First-principles data

[DD-PBE0 on HSE06 geometries] bixbyite indium oxide, Rh replacing In, charge +2, spin 1, on the In site with 6 O at a mean 2.18 Å, about Ci symmetry, nucleus: In with 6 O at 2.12 to 2.28 Å, 3.35 Å from the atom with the most spin, mean of 2 alike: indium-115 quadrupole coupling constant eQV_zz/h = 156 MHz, atomic spin population (Voronoi partitioning) = -0.001 electrons